crystal, system, functional, remark, core-level Zn 2p binding-energy shift (relative to its element's mean in the defect-free film) [eV]
a-InGaZnO4 cooled at a rate of 3 × 10¹² K/s, "Zn atom (neighbours O at 1.97, 2.01, 2.04 and 2.09 Å; H at 1.81 Å; nearest metal Ga at 2.97 Å; 1.81 Å from the defect) at interstitial H (charge -1; as H on metal; nearest metals Zn at 1.8 Å, Zn at 2.0 Å, Ga at 2.0 Å, Ga at 2.8 Å and Zn at 3.1 Å)", LAK ΔSCF on r2SCAN geometries, "not checked against measurements; a learned potential made the glass; usually not the lowest form at this charge; without the cell's charged background, about 0.2 eV higher per unit of positive charge", -0.54